First-principles data

According to Boltzmann equation in r2SCAN+U, La2MgTiO6 (space group P21/c) has a share of the lattice thermal conductivity that is tunnelling between modes at 300 K by the Boltzmann equation in r2SCAN+U of 12.05 %, a ratio of the best direction's lattice thermal conductivity to the worst's at 300 K by the Boltzmann equation in r2SCAN+U of 1.25, a lattice thermal conductivity in its worst direction at 300 K by the Boltzmann equation in r2SCAN+U of 3.94 W/(m K), a mean width of the phonons, as a share of their frequency, at 300 K by the Boltzmann equation in r2SCAN+U of 2.90 % and a mean lattice thermal conductivity at 300 K by the Boltzmann equation in r2SCAN+U of 4.39 W/(m K).
At the r2SCAN, for the best-conducting or the mean polarisation level, hexagonal YSi2 shows an energy of the lowest plasmon for the best-conducting or the mean polarisation of 15.88 eV.